Calculated properties

We ran PET-OMAD-S (machine-learned potential) on L12 AuCu3 (Pm-3m) (on the lattice of PdCu3) and found that its lowest q = 0 optical phonon frequency ν<sub>opt</sub> (minus sign if imaginary) is 133.1 cm⁻¹.
We ran GGA-PBE on Ru<sub>2</sub>Si<sub>5</sub> (P4/mmm, no. 123) and found that its density is 5.365 g cm⁻³, its average nearest-neighbor distance ⟨d<sub>NN</sub>⟩ is 2.384 Å, its a-axis lattice constant is 2.846 Å, its c is 26.19 Å and its average Ru-site bond length (first coordination sphere) is 2.572 Å.
When HfAl<sub>2</sub>BaO<sub>6</sub> (P4/mmm, no. 123) is calculated with revTPSS, the volume per atom is 10 Å3/atom.
We ran optB88-vdW on an atomically thin sheet of PtTe<sub>2</sub> (strained +1% along both in-plane axes) and found that its ionization energy is 4.9 eV.
We ran GGA-PBEsol on BiAgAu<sub>2</sub> (P-6m2, no. 187) (remark: doubtful) and found that its mean Fermi velocity ⟨v<sub>F</sub>⟩ is 8.590 10⁵ m/s.
We ran GFN1-xTB (tight binding) on GaInN<sub>2</sub> (P3m1, no. 156) (biaxially strained by -1.5% in the (11-20) plane) and found that its strain energy per atom is 3.380 meV per atom and its mean in-plane stress σ<sub>∥</sub> (positive = tensile) is -2.424 GPa.
We ran PBE+D3(BJ) on GaIn<sub>3</sub>TeSe<sub>3</sub> (P3m1, no. 156) and found that its reciprocal of the direction-averaged inverse hole effective mass is 0.109 m_e.
We ran GGA-PBE on MoNbN<sub>2</sub> (P-6m2, no. 187) (biaxially strained by +2% in the (0001) plane) and found that its average DOS within approximately ±0.2 eV of the Fermi level is 0.485 states/eV per atom, its mean Fermi velocity ⟨v<sub>F</sub>⟩ is 3.738 10⁵ m/s, its strain energy per atom is 16.51 meV per atom and its mean in-plane stress σ<sub>∥</sub> (positive = tensile) is 12.21 GPa.
When Pb<sub>5</sub>As<sub>3</sub>H (P6<sub>3</sub>/mcm, no. 193) is calculated with GGA-PBEsol (remark: doubtful), the average DOS within approximately ±0.4 eV of the Fermi level is 0.297 states/eV per atom.
We ran GGA-PBE on InGa2Al3N6 (Cm) and found that its calculated energy gap is 2.0 eV.
When SnSiO<sub>4</sub> (R-3m, no. 166) is calculated with rigid-ion Morse (force field), the VRH shear modulus G is 26.58 GPa, the Hill-averaged Young's modulus is 72.72 GPa, the elastic constant C<sub>11</sub> is 125.4 GPa, the elastic constant C<sub>12</sub> is 59.47 GPa, the elastic constant C<sub>13</sub> is 70.15 GPa and the elastic constant C<sub>33</sub> is 202.3 GPa.
We ran GGA-PBE on In<sub>4</sub>Ni<sub>2</sub>Lu<sub>5</sub> (Pbam, no. 55) and found that its formation energy is -0.5 eV atom⁻¹.